Simulation summary

We ran r2SCAN on intermetallic La₆Zn₅Bi (Cmmm) and found that its states at the Fermi level per eV per atom of its element (La 5d) is 1.02, its states at the Fermi level per eV per atom of its element (La 4f) is 0.092, its states at the Fermi level per eV per atom of its element (Zn 3d) is 0.011, its states at the Fermi level per eV per atom of its element (Bi 6s) is 0.016 and its states at the Fermi level per eV per atom of its element (Bi 6p) is 0.16.
We ran r2SCAN+rVV10 on francium rubidium copper oxide (Fr₂Rb₂CuO₂) (C2/m) and found that its permittivity at 633 nm (ε1) is 1.8 and its permittivity at 633 nm (ε2) is 1.0.